{"formula": "single W adatom on the Al(111) surface alloy with 25 at.% Zn in the outermost layer", "xc": "r²SCAN+rVV10", "remark": "a lower site may have been missed; functionals disagree on its spin; the added element's arrangement is assumed", "nearest Al neighbor distance in the transition-state geometry of the most favorable hop [Å]": 2.52, "vertical distance above the clean surface's outermost atom at the saddle of the minimum-barrier hop [Å]": 1.90, "Hirshfeld spin moment (absolute value) of the diffusing adatom at the top of the lowest hopping barrier [μ_B]": 2.92}